crystal & space group & method & result \\
\hline
Sn2Ta2O9 & C2/c & HSE06 & calculated least direct gap 4.31 eV; calculated band gap with spin-orbit coupling 4.31 eV \\
tetragonal barium selenide (Ba2Se3) & I41md, tetragonal & HSE06 & calculated least direct gap 1.55 eV \\
2H-LiNbSe2 & - & r2SCAN+rVV10 & calculated least direct gap 1.46 eV \\
Be2GeSiN4 & I-4 & HSE06 & calculated least direct gap 4.83 eV; calculated band gap with spin-orbit coupling 4.70 eV \\